Computed values

Calculations on Mn4CuO8 (space group C2/m, #12) with r2SCAN+U yield a mean atoms-in-molecules (AIM) charge on Cu of 1.25 e, a mean atoms-in-molecules (AIM) charge on Mn of 1.91 e and a mean atoms-in-molecules (AIM) charge on O of -1.11 e.
With r2SCAN+rVV10, we obtain for C4N2S2BrCl (space group Pnma, #62) an absolute value of eQV_zz/h at the chlorine nucleus of 72.7 MHz and a highest nuclear quadrupole resonance frequency of chlorine of 36.5 MHz.
With r²SCAN, we obtain for Fe2CoRh9 (space group P4/mmm) a V/N of 13.4 Å^3/atom.
With HSE06, we obtain for TiLa2Rb2S6 (space group C2/m, #12) a calculated lowest direct bandgap of 2.64 eV and a calculated band gap with SOC of 2.51 eV.
Calculations on Ba2AgCuSe2F2 (space group P-4m2) with r2SCAN shifted to the HSE06 gap yield a refractive index in the long-wavelength limit of 2.29, a high-frequency relative permittivity of 5.22, a 589 nm refractive index of 2.44, a long-wavelength Δn of 0.095, a birefringence Δn at 589 nm of 0.155 and a threshold energy for direct absorption of 1 per micrometer of 2.46 eV.
Calculations on Al4PtPd3La2 (space group P-4m2, #115) with r²SCAN yield an E_form of -0.96 eV per atom.
Calculations on AlCu3Y2 (space group P63/mmc, #194) with r²SCAN yield a reflectance at 450 nm of 60 %, a reflectance at 550 nm of 57 %, a reflectance at 633 nm of 60 % and a reflectance at 650 nm of 60 %.
Calculations on GaInBa2O5 (space group Cmc21, #36) with r²SCAN yield an energy above the ground-state hull of 90 meV atom⁻¹, a cohesive energy of 5.00 eV per atom and a ρ_calc of 6.25 g/cm³.